PW91 gives Na2NiF6 [Fm-3m] a mean electron effective mass of 1.93 m_e. DFT (PBE) predicts that TiSiC2 [R3m] (remark: doubtful) has a mean electron effective mass of 0.77 m_e. DFT (PBEsol) predicts that HfSn2GeO8 [Cmm2] has a mean electron effective mass of 0.28 m_e. GLLB-SC gives Ga2BP3 [Imm2] (at 10 GPa) a mean electron effective mass of 0.33 m_e. DFT (PBEsol) predicts that TiO2 [Fd-3m] has a mean electron effective mass of 0.94 m_e. Experimentally, TiO2 (anatase, I41/amd) has an electron mass of 1 m_e (approximate). DFT (PBEsol) gives Al3PAs2 [Imm2] (-1% uniaxial strain along [010]) (remark: doubtful) a mean electron effective mass of 0.31 m_e. DFT (PBEsol) predicts that Bi3ScO6 [P3m1] has a mean electron effective mass of 0.62 m_e. vdW-DF2 gives GaAlN2 [P3m1] (+1.5% biaxial strain in the (0001) plane) a mean electron effective mass of 0.24 m_e.